Se1 Te2 (R3m), (0001) plane strained biaxially by +2.4%, remaining dimensions unchanged | GW (G0W0 from r²SCAN) | calculated band gap 0.52 eV
intermetallic VWMoPd (I4mm) | HISS | calculated band gap 0.00 eV
C4H7I2NTe2 (Cc) | HSE06 | calculated band gap 2.74 eV
O2BrF (Cc) | r²SCAN+D3(BJ) | calculated band gap 3.03 eV